Calculated properties

| Crystal | Space group | System | Functional | Remark | Result |
|---|---|---|---|---|---|
| MgZnSi2O6 | R3 | vanadium incorporated on the silicon sublattice (site 1 of 2), doped with 25% vanadium | DFT (PBEsol) | - | lattice parameter a 4.824 Å; c lattice constant 13.68 Å; average distance from the impurity site to the 6 nearest atoms 1.907 Å; relative variation of the volume per atom 3.021 % |
| TaP | P-6m2 | (11-20) surface, 6.6 Å film | DFT (PBE) | doubtful | vacuum work function 4.43 eV |
| corundum-type V2O3 | R-3c | (0001) surface, 9.6 Å film | AM05 | - | magnetic moment 0.58 Bohr magnetons per atom |
| ScBi2FeO6 | R3 | - | MACE-MPA-0 (machine-learned potential) | not the ground state | volume per atom 13.7 Å³ per atom |
| K2AgAuO4 | P-1 | - | SevenNet-l3i5+D3(BJ) (machine-learned potential) | - | B_0 54 GPa |
| WSiC2 | P6_3mc | chromium incorporated on the tungsten sublattice, 1-in-8 replacement | DFT (LDA) | - | N(E) within ~0.4 eV of E_F 0.432 states/eV per atom; DOS spin polarization near E_F 5.63 %; total spin magnetic moment of the cell 1.082 Bohr magnetons; largest local magnetic moment (spin contribution) 1.030 Bohr magnetons |
| MgZnSSe | P3m1 | (11-20) face, 4.0 Å thick film | DFT (LDA) | - | electron affinity (EA) 3.64 eV |
| Hf2TeSO10 | Pmc2_1 | - | RPBE | doubtful | m_h* (harmonic average over directions) 2.017 m_e |